Computed values

Formula	Symmetry	Functional	Mean distance between the scandium site and the 4 closest atoms [angstrom]
monoclinic ScBrI2	No. 12	HSE06+D3	2.764